Simulation summary

According to DFT-r2SCAN, Rb3TaS2Se2 in Fmm2 has a conduction-band effective mass of 1.06 m₀.
According to DFT-r2SCAN, the yttrium rhodium boride YRh2B2 in Fddd has a V/N of 14 Å^3/atom.
According to DFT-r2SCAN, AlB2N3 in Imm2 (at p = 6 GPa) has a V/N of 7 Å^3/atom.
At the DFT-PBEsol level, SrCa2Bi2 in P-3m1 (remark: doubtful) shows an orientationally averaged electronic relative permittivity ε_r,∞ of 9.614, a κ_l,avg (300 K) of 2.216 W/mK, a κ_L (⊥ c, 300 K) of 2.146 W/mK, a lattice thermal conductivity κ_L along c at 300 K of 2.356 W/mK, an average lattice thermal conductivity of the isotopically pure crystal at 300 K of 2.221 W/mK and a zero-frequency electronic refractive index (directional average) of 3.101.
At the rVV10 level, As3P in P-1 shows a V/N of 24 Å^3/atom.
At the r²SCAN+D3(BJ) level, Mo2ReSSe5 in Cm shows a lowest optical phonon frequency at Γ (imaginary shown as negative) of 61.88 cm-1.
According to PET-MAD-S 1.6+D3(BJ) (machine-learned potential), YFBr2 in P63/mmc has a V/N of 24 Å^3/atom.
According to vdW-DF-C09, the gallium niobium oxide GaNbO4 in Cmcm has a computed minimum direct band gap of 3.786 eV.